First-principles data

Crystal  Space group  System  Method  Remark  E_form [eV]
zirconium rhenium selenide ZrReSe4  No. 2  Se_{i}^{0}, 36-atom supercell, elemental reference states  DFT-r2SCAN  doubtful: it includes the strain energy of another functional's geometry  1.84